| Crystal | Symmetry | Theory | Remark | Mixing energy relative to BaNiO3 and SrNiO3 in the P63/mmc structure [meV/atom] |
|---|---|---|---|---|
| Ni2SrBaO6 | P-6m2 | HSE | doubtful: the cell and its end members may not have kept one structure | 11.25 |